Simulation summary

We ran harmonic transition-state theory on rev-vdW-DF2 on Mo(NH3)I2(ad) → Mo(NH2)I2(ad) + H(ad) on β-Mo2N(001) (Mo/N-terminated) (remark: this method missed its lab check on barriers; the program warned about an electronic state; the barrier may be too low, as DFT didn't follow the whole path) and found that its common logarithm of the rate constant of the back reaction in s⁻¹ per site, at 300 °C and unit coverages is -1.7. When the reaction AlCpI2* → AlCpI* + I* on Al-terminated Ni2Al3(10-11) is calculated with harmonic transition-state theory on RPBE//rev-vdW-DF2, the common logarithm of the rate constant of the back reaction in s⁻¹ per site, at 300 °C and unit coverages is 7.6 and the log10 of the fraction of gas-phase collisions with the surface that lead to reaction at 300 °C is 0.0. We ran harmonic transition-state theory on RPBE//rev-vdW-DF2 on cleavage of Si2H6* to 2 SiH3* on Si-terminated tetragonal MoSi2(112) at 5.6 nm⁻² I precoverage (supercell area of 1.24 nm²) (remark: the surface itself rearranges; the barrier may be far too high, as the path may not begin at the reactant's lowest pose; the layer rearranges into a higher form than its reference, and a lower one may exist; the search may have missed a lower arrangement of the layer) and found that its common logarithm of the rate constant of the back reaction in s⁻¹ per site, at 300 °C and unit coverages is -0.2. When SiH3CH3* dissociation to CH3* and SiH3* on the Si-terminated NbSi2(10-12) surface at a precoverage of 16.9 Nb nm⁻² (supercell area of 1.53 nm²) is calculated with harmonic transition-state theory on RPBE//rev-vdW-DF2 (remark: the surface itself rearranges; the layer rearranges into a lower form than its reference; an adsorbed state may be short-lived; the layer is metastable; only an estimate, as no saddle converged; may be too fast, as any rise to the separated fragments isn't counted), the common logarithm of the rate constant of the back reaction in s⁻¹ per site, at 300 °C and unit coverages is 5.4. When the reaction Si3H8* → SiH3SiH2SiH2* + H* on Ru/Si-terminated CsCl-type RuSi(110) precovered with 14.4 Si per nm² (0.97 nm² cell) is calculated with harmonic transition-state theory on optB88-vdW//rev-vdW-DF2 (remark: the same calculation in rev-vdW-DF2 missed its lab check on clean surfaces' barriers; the surface itself rearranges), the common logarithm of the rate constant of the back reaction in s⁻¹ per site, at 300 °C and unit coverages is 1.7. When the reaction Si2H6* + I* -> SiH3SiH2* + HI* on silicon-terminated Mo3Si(110) precovered with 5.9 I/nm² (supercell area of 1.35 nm²) is calculated with harmonic transition-state theory on RPBE//rev-vdW-DF2 (remark: the barrier may be too high, as the path starts above the reactants' lowest state; the layer rearranges into a higher form than its reference, and a lower one may exist), the common logarithm of the rate constant of the back reaction in s⁻¹ per site, at 300 °C and unit coverages is -3.7. When Al(CH3)3* → Al(CH3)2* + CH3* on Cl-precovered (7.8 nm⁻²) Al/Ir-terminated IrAl(110) (supercell area of 1.02 nm²) is calculated with harmonic transition-state theory on r2SCAN+rVV10//rev-vdW-DF2 (remark: the same calculation in rev-vdW-DF2 missed its lab check on clean surfaces' barriers; the layer rearranges into a higher form than its reference, and a lower one may exist; only an estimate, as no saddle converged), the common logarithm of the rate constant of the back reaction in s⁻¹ per site, at 300 °C and unit coverages is 8.6. When transfer of the cyclic CH2CHCHCHCHCH ligand from adsorbed Ru(cyclo[CH2CHCHCHCHCH])(CO)3 to the Ru(0001) surface, giving Ru(CO)3* and cyclo[CH2CHCHCHCHCH]* is calculated with harmonic transition-state theory on optB88-vdW//rev-vdW-DF2 (remark: the same calculation in rev-vdW-DF2 missed its lab check on barriers; a ligand is bound by another atom than usual; the saddle is mainly another motion than the bond's breaking), the common logarithm of the rate constant of the back reaction in s⁻¹ per site, at 300 °C and unit coverages is 3.9. We ran harmonic transition-state theory on RPBE//rev-vdW-DF2 on the elementary step Ti(CH3)Cl* ⟶ TiCl* + CH3* on Al3Ti(110) (Al termination) precovered with 5.7 Al(CH3)/nm² (supercell area of 1.4 nm²) (remark: the layer rearranges into a lower form than its reference; the layer has a lower arrangement that the search missed; the saddle has no imaginary mode on a rigid slab; the search may have missed a lower arrangement of the layer) and found that its common logarithm of the rate constant of the back reaction in s⁻¹ per site, at 300 °C and unit coverages is 6.0. We ran harmonic transition-state theory on rev-vdW-DF2 on the bond-breaking step CH3CH2I* → CH2CH2I* + hydrogen adatom on rhodium (111) with a preadsorbed PF3 density of 3.0 nm⁻² (supercell area of 1.01 nm²) (remark: this method missed its lab check on clean surfaces' barriers; an adsorbed state may be short-lived; further bonds break past the saddle) and found that its common logarithm of the rate constant of the back reaction in s⁻¹ per site, at 300 °C and unit coverages is 9.0. When TaCl* → Ta* + Cl* on Si-terminated TaSi2(10-12) with 5.2 Cl/nm² preadsorbed (supercell area of 1.53 nm²) is calculated with harmonic transition-state theory on r2SCAN+rVV10//rev-vdW-DF2 (remark: the same calculation in rev-vdW-DF2 missed its lab check on clean surfaces' barriers; the surface itself rearranges; the barrier may be too high, as the path starts above the reactants' lowest state; the saddle has no imaginary mode on a rigid slab; the layer rearranges into a higher form than its reference, and a lower one may exist; the barrier may be too low, as DFT didn't follow the whole path), the common logarithm of the rate constant of the back reaction in s⁻¹ per site, at 300 °C and unit coverages is -4.9. When the reaction Cu(P(CH3)3)(acac)* → Cu(CH3C(O)CHC(CH2)O)(P(CH3)3)* + H* on Cu(111) (acac: acetylacetonate) is calculated with harmonic transition-state theory on RPBE//rev-vdW-DF2, the common logarithm of the rate constant of the back reaction in s⁻¹ per site, at 300 °C and unit coverages is 7.2 and the log10 of the fraction of gas-phase collisions with the surface that lead to reaction at 300 °C is -19.5. We ran harmonic transition-state theory on rev-vdW-DF2 on the reaction Al(EtCp)(CH3)* → Al(CH3)* + (EtCp)* on Al-terminated NiAl(100) (remark: this method missed its lab check on barriers) and found that its common logarithm of the rate constant of the back reaction in s⁻¹ per site, at 300 °C and unit coverages is -1.0. We ran harmonic transition-state theory on RPBE//rev-vdW-DF2 on the splitting of surface-bound HCOOH into surface-bound COOH and one hydrogen adatom on iridium (111) precovered with methylcyclopentadienyl at an areal density of 1.9 nm⁻² (supercell area of 1.61 nm²) and found that its common logarithm of the rate constant of the back reaction in s⁻¹ per site, at 300 °C and unit coverages is 1.6. We ran harmonic transition-state theory on RPBE//rev-vdW-DF2 on the decomposition of Si3H8* to SiH3SiH2SiH2* + H* over Ni/Si-terminated NiSi(111) in the presence of preadsorbed atomic chlorine (6.9 atoms/nm²) (supercell area of 1.16 nm²) (remark: the layer rearranges into a higher form than its reference, and a lower one may exist) and found that its common logarithm of the rate constant of the back reaction in s⁻¹ per site, at 300 °C and unit coverages is 9.4. We ran harmonic transition-state theory on RPBE//rev-vdW-DF2 on the reaction Sc(cyclo[C(CH2)CHCHCHCH])(MeCp)2* → Sc(MeCp)2* + cyclo[C(CH2)CHCHCHCH]* on Al/Sc-terminated Al3Sc(111) (remark: the surface itself rearranges) and found that its common logarithm of the rate constant of the back reaction in s⁻¹ per site, at 300 °C and unit coverages is 7.0. When the surface step AlH(CH3)2Cl* + Cu* → Al(CH3)2Cl* + CuH* on the Al/Cu-terminated (101) surface of θ-CuAl2 is calculated with harmonic transition-state theory on rev-vdW-DF2 (remark: this method missed its lab check on barriers; the saddle has no imaginary mode on a rigid slab), the common logarithm of the rate constant of the back reaction in s⁻¹ per site, at 300 °C and unit coverages is 9.2. We ran harmonic transition-state theory on RPBE//rev-vdW-DF2 on the reaction SiF3I* → SiF3* + I* on Si-terminated Mo5Si3(110) and found that its common logarithm of the rate constant of the back reaction in s⁻¹ per site, at 300 °C and unit coverages is -3.6 and its log10 of the fraction of gas-phase collisions with the surface that lead to reaction at 300 °C is -10.7. When the reaction SiH3CH3* → CH3* + SiH3* on Si-terminated CoSi2(111) precovered with 1.3 iPr-amd per nm² (1.49 nm² cell, iPr-amd: N,N'-diisopropylacetamidinate) is calculated with harmonic transition-state theory on RPBE//rev-vdW-DF2, the common logarithm of the rate constant of the back reaction in s⁻¹ per site, at 300 °C and unit coverages is -10.7 and the log10 of the probability of reaction per impinging gas molecule at 300 °C, provided the layer does not block it is -30.5. We ran harmonic transition-state theory on RPBE//rev-vdW-DF2 on the reaction SiH3CH3* → CH3* + SiH3* on Si-terminated PtSi(011) (axes b < a < c) precovered with 3.8 CH2CHCH2 per nm² (supercell area of 1.58 nm²) (remark: the barrier may be too high, as the path starts above the reactants' lowest state) and found that its common logarithm of the rate constant of the back reaction in s⁻¹ per site, at 300 °C and unit coverages is -14.2 and its log10 of the probability of reaction per impinging gas molecule at 300 °C, provided the layer does not block it is -27.9. When the dissociation step *Co(CO)2(NO) → *Co(CO)(NO) + *CO on the (110) facet of CoAl terminated by both Al and Co is calculated with harmonic transition-state theory on r2SCAN+rVV10//rev-vdW-DF2 (remark: the same calculation in rev-vdW-DF2 missed its lab check on barriers; a ligand is bound by another atom than usual; the energy of spin polarization is rev-vdW-DF2's; the slab's lower magnetic state isn't used), the common logarithm of the rate constant of the back reaction in s⁻¹ per site, at 300 °C and unit coverages is 6.2. We ran harmonic transition-state theory on RPBE//rev-vdW-DF2 on cleavage of SiH3Cl* into SiH3* and Cl* on CoSi(100) with Co/Si termination and 1.9 preadsorbed EtCp per nm² (supercell area of 1.56 nm²) and found that its common logarithm of the rate constant of the back reaction in s⁻¹ per site, at 300 °C and unit coverages is 6.2 and its log10 of the probability of reaction per impinging gas molecule at 300 °C, provided the layer does not block it is -3.3. We ran harmonic transition-state theory on optB88-vdW//rev-vdW-DF2 on *AlI3 → *AlI2 + *I on the Al/Rh-terminated RhAl(110) facet (remark: the same calculation in rev-vdW-DF2 missed its lab check on barriers; a pose with a barely broken bond is lower; it probably has a faster way to split; no saddle, as the path falls straight to the products) and found that its common logarithm of the rate constant of the back reaction in s⁻¹ per site, at 300 °C and unit coverages is 10.2. We ran harmonic transition-state theory on r2SCAN+rVV10//rev-vdW-DF2 on the reaction Ta(CH3)3(NH2)Cl2* → Ta(CH3)2(NH2)Cl2* + CH3* on N-terminated ε-TaN(10-11) (remark: the same calculation in rev-vdW-DF2 missed its lab check on barriers; a bond is so stretched that an adsorbate may be little more than its pieces; no saddle was found on the path; further bonds break past the saddle) and found that its common logarithm of the rate constant of the back reaction in s⁻¹ per site, at 300 °C and unit coverages is -7.5.